DFT results

[r2SCAN] Ag2GeS4Zn (space group No. 7): electronic dielectric constant = 6.33, frequency of the softest optical mode at the Brillouin-zone center = 34 cm^-1, highest phonon frequency at Γ with the non-analytical term correction = 401 cm^-1, highest principal value of the static permittivity tensor ε(0) = 9.2